| Compound | Symmetry | Method | Formation energy per atom [eV/atom] |
|---|---|---|---|
| PbCu2HgTeS3 | Cm | r2SCAN meta-GGA | -0.24 |